Computed values

| Crystal | Space group | Method | one-shot GW bandgap before subtracting the exciton binding energy [eV] |
|---|---|---|---|
| SnP2O7 | R-3 | G₀W₀@r2SCAN, before the exciton | 8.02 |
| Ba<sub>2</sub>YAgO<sub>5</sub> | P4/mmm | G₀W₀@r2SCAN, before the exciton | 2.96 |
| defect chalcopyrite CdGa<sub>2</sub>Se<sub>4</sub> | - | G₀W₀@r2SCAN, before the exciton | 2.80 |
| Cd(OH)Br | R3m | G₀W₀@r2SCAN, before the exciton | 3.78 |
| Sr<sub>2</sub>SnSeS<sub>3</sub> | Ama2 | G₀W₀@r2SCAN, before the exciton | 3.99 |
| CdZn(SCN)<sub>4</sub> | I-4 | G₀W₀@r2SCAN, before the exciton | 5.81 |
| orthorhombic MgSiN<sub>2</sub> | Pna2<sub>1</sub> | G₀W₀@r2SCAN, before the exciton | 6.33 |
| Ba<sub>2</sub>NiH<sub>6</sub> | C2/m | G₀W₀@r2SCAN, before the exciton | 2.98 |
| As8O11 | P1 | G₀W₀@r2SCAN, before the exciton | 4.52 |
| In<sub>2</sub>(BF<sub>4</sub>)F | P-1 | G₀W₀@r2SCAN, before the exciton | 4.90 |
| c-Na<sub>3</sub>PS<sub>4</sub> | - | G₀W₀@r2SCAN, before the exciton | 4.38 |
| RbKI$_2$O$_6$ | R3, rhombohedral | G₀W₀@r2SCAN, before the exciton | 6.99 |
| baddeleyite-type NbON | - | G₀W₀@r2SCAN, before the exciton | 2.48 |
| MgTi<sub>5</sub>As<sub>2</sub>O<sub>16</sub> | Cmmm | G₀W₀@r2SCAN, before the exciton | 3.50 |
| Zn2SbBF4 | P212121 | G₀W₀@r2SCAN, before the exciton | 4.15 |
| KBa<sub>2</sub>AgO<sub>4</sub> | I4/mmm | G₀W₀@r2SCAN, before the exciton | 3.75 |